Computed values

At the r2SCAN+rVV10 level, Sr2MgTeO6 (C2/m) shows a formation energy of -2.63 eV per atom.

At the a search for surface states (r2SCAN) level, orthorhombic Ag$_3$PSe$_4$ (No. 31) shows a calculated semilocal surface band gap of 0.74 eV.